DFT results

## Mg₂PdNi [#123]
AM05 results
E_f: -0.37 eV atom⁻¹

## Be₃ZnS₃Se [#156]
GGA-PBEsol results
static ε_r: 7.8

## Hf₃Se₅Te [#156]
r2SCAN+D3(BJ) results
V/N: 26.1 A^3/atom

## vanadium monoselenide [#62]
r2SCAN+D3(BJ)-ATM+SOC results
DOS within ~0.4 eV of E_F: 0.764 states/eV per atom